When K4SnTe2Se2 (space group Pnma, no. 62) is calculated with r2SCAN+rVV10, the K root mean square displacement (1D RMSD) at 0 K is 0.071 Å, the Sn root mean square displacement (1D RMSD) at 0 K is 0.042 Å, the Te root mean square displacement (1D RMSD) at 0 K is 0.049 Å and the Se root mean square displacement (1D RMSD) at 0 K is 0.052 Å. We ran DFT (r2SCAN) on vuagnatite (CaAlSiO4(OH)) (T = 600 K) and found that its 50% thermal conductivity accumulation frequency at 100 nm grain size is 105 cm^-1 and its 90% thermal conductivity accumulation frequency at 100 nm grain size is 303 cm^-1. When laurionite-type Ba(OH)I is calculated with r2SCAN+rVV10 (remark: without LO-TO splitting), the highest phonon wavenumber at q = 0 (without LO–TO splitting) is 3761 cm^-1. When CdGa4As4Se (space group R3m, no. 160) (T = 300 K) is calculated with DFT (r2SCAN), the median group velocity of heat-carrying phonons along the direction of lowest thermal conductivity is 2.1 km/s and the τ_median of heat carriers along the axis of smallest κ is 77 ps.